Simulation summary

## BeHgSi2As4 (I-4)
G0W0 from r²SCAN (with r²SCAN's spin-orbit coupling added) results
theoretical G0W0+SOC direct–fundamental gap difference: 0.25 eV

## zircon-type LuVO4 (I41/amd)
G0W0 from r²SCAN (with r²SCAN's spin-orbit coupling added) results
theoretical G0W0+SOC direct–fundamental gap difference: 0.03 eV